We ran HSE06 with spin-orbit coupling where it matters, averaged at 300 K, over all directions on BaCd2P2 in P-3m1, No. 164 and found that its average effective mass of holes with the HSE06 hybrid functional is 0.45 m0.
When the β-Al0.75In0.25GaO3/β-(Al0.75Ga0.25)2O3 interface, pseudomorphic on β-Al1.25Ga0.75O3(010) is calculated with a dielectric-dependent hybrid with spin–orbit coupling (remark: this method failed a lab check: barrier for holes), the valence-band edge of the first layer above that of the second layer is 0.241 eV.